DFT results

Formula  Space group  Case  Theory  Density of states within about 0.2 eV of the Fermi level [states/eV per atom]
Sc3Ru2Ir  P4/mmm  (110) surface, 9.0 Å film  PBEsol  0.835